DFT results

1. Mn2CoZn (F-43m): r²SCAN+rVV10 (remark: not the ground state) magnetization M 2.08 Bohr magnetons per atom